At the DFT (LDA) level, a (112̄0)-oriented V₂Fe surface (space group P3̄m1, #164) (8.1 Å thin film) shows a density of states within about 0.2 eV of the Fermi energy of 1.138 states/eV per atom.
According to DFT-PBEsol, a (110)-oriented indium(I) selenide surface (space group C2/m, #12) (7.8 Å thin film) has a density of states within about 0.2 eV of the Fermi energy of 0.255 states/eV per atom.
According to DFT (LDA), a (110)-oriented Ta₂NbRu₂Cu surface (space group P4mm, #99) (6.4 Å thin film) has a density of states within about 0.2 eV of the Fermi energy of 0.664 states/eV per atom.
At the DFT-r2SCAN level, EuZn₂Sn₂ (space group P4/nmm, #129) shows a density of states within about 0.2 eV of the Fermi energy of 0.243 states/eV per atom, a DOS spin polarization near E_F of 12.30 % and a largest local spin magnetic moment μ_spin of 6.955 μ_B.
According to DFT-HSE06, a (10-10) film of TaPd3 (about 14 Å thick ({10-10} on the underlying hexagonal axes)) has a density of states within about 0.2 eV of the Fermi energy of 0.431 states/eV per atom.
According to DFT-HSE06, theta-CuGa2 (space group P4/mmm) has a density of states within about 0.2 eV of the Fermi energy of 0.202 states/eV per atom and a mean Fermi velocity ⟨v_F⟩ of 13.91 10⁵ m/s.
At the v2-sregTM level, a (112̄0)-oriented MgSc₂O surface (space group R3m, #160) (8.0 Å thin film) shows a density of states within about 0.2 eV of the Fermi energy of 0.928 states/eV per atom.
According to vdW-DF-cx, NiAl₂ (space group Immm, #71) has a density of states within about 0.2 eV of the Fermi energy of 0.272 states/eV per atom and a mean Fermi velocity ⟨v_F⟩ of 7.542 10⁵ m/s.
According to DFT-r2SCAN, a thin film exposing the (100) face of chromium diphosphide (approximately 7 Å thick, with W on the outermost Cr sites) has a density of states within about 0.2 eV of the Fermi energy of 0.498 states/eV per atom.
According to DFT-r2SCAN, a (100)-oriented Co₃NiSiGe surface (space group Pmn2₁, #31) (7.4 Å thin film) has a density of states within about 0.2 eV of the Fermi energy of 0.540 states/eV per atom, a DOS spin polarization near E_F of -31.79 % and a largest local spin magnetic moment μ_spin of 1.732 μ_B.
According to DFT-r2SCAN, a (100)-oriented ordered SnAs₀.₈P₀.₂ surface (space group I4/mmm, #139) (8.0 Å thin film) (remark: doubtful) has a density of states within about 0.2 eV of the Fermi energy of 0.394 states/eV per atom.
At the DFT-PBEsol level, a (110)-oriented TaAl surface (space group I4₁/amd, #141) (11.1 Å thin film) shows a density of states within about 0.2 eV of the Fermi energy of 0.750 states/eV per atom.